Simulation summary

LaSbAs2O8 (I-4) by hybrid DFT (HSE06) (remark: doubtful: the cell and its end members may not have kept one structure) => mixing enthalpy with respect to I41/a LaAsO4 and I41/a SbAsO4 9.327 meV per atom